Simulation summary

Within PBEsol, chalcopyrite MgGeAs₂ is found to have an enthalpy of formation of -0.23 eV per atom.
Ni₃RhSi₂ [Pmc2₁] was studied in r2SCAN, where its enthalpy of formation equals -0.63 eV per atom.
The neutral point defect Cu(Au) (next to 8 Au and 2 Cu) in CuAu₁₁Sr [P1̄] (calculated in a cell of 26 atoms) was studied in r2SCAN, where its mean outward relaxation of the nearest neighbours around the defect equals -0.095 Å and its maximum host-atom displacement equals 0.157 Å.
The (11-20) surface of BaMgBiH [P3m1] (4.8 Å film) was studied in HISS, where its computed minimum direct energy gap equals 1.898 eV.